{"formula": "clean β-Ga2O3(010) surface", "case": "surface Ga atom (bonded to 3 O, and to S of the adsorbate; 0.1 Å below the adsorbate-free surface's top heavy atom) beside intact adsorbed EtSH, at a coverage of 0.73/nm²", "xc": "r2SCAN+rVV10", "remark": "the surface is metastable, as it has a lower form; at best metastable, as a reacted form is lower", "shortest Ga–O bond [Å]": 1.76, "largest bonded Ga–O distance [Å]": 1.87, "Ga(surface)-S(adsorbate) bond distance [Å]": 2.38}